{"compound": "additional cobalt atom in the amorphous La₂Hf₂O₇ matrix", "system": "defect charge +2, energetically preferred site of each cell, arithmetic mean over cells", "method": "r²SCAN", "remark": "a learned potential made the glass", "Bader partial charge of cobalt [e]": 1.24, "total spin moment M_tot [μB]": 3}